{"formula": "hydroxylated wz-ZnO(0001) (5.6 μ-OH nm⁻²)", "case": "surface Zn atom (bonded to 3 O, and to C of the adsorbate; 1.1 Å below the adsorbate-free surface's top heavy atom) beside intact adsorbed C2H4, 0.92 nm⁻² coverage", "xc": "r2SCAN on r2SCAN+rVV10 geometries", "remark": "the slab has an unscreened polarization field; a bond of the surface opens", "ground-state q_Bader(Zn) [e]": 1.10, "Bader charge on Zn in the core-hole state, including the charge of the hole [e]": 1.68}